Simulation summary

We ran PET-OMat-S (machine-learned potential) on Co5GeSi4 (space group P4/m) and found that its formation energy is -0.33 eV per atom.